compound  functional  remark  reaction energy (each species adsorbed separately) [eV]
AlH* dissociation to Al* and H* on the Mo(110) surface  rev-vdW-DF2  this method puts whole depositions too far uphill  -0.38
elementary step SiHCl* → SiH* + Cl* on the Si-terminated (210) surface of HfSi (cell with b < c < a)  r2SCAN+rVV10//rev-vdW-DF2  not checked against measurements  -0.12
the reaction TiI2* → TiI* + I* on Si-terminated C54-TiSi2(111)  RPBE//rev-vdW-DF2  this method puts whole depositions too far uphill  0.00
the reaction AlH(CH3)I* → AlHI* + CH3* on Al-terminated Al3Ti(110)  rev-vdW-DF2  this method puts whole depositions too far uphill  0.44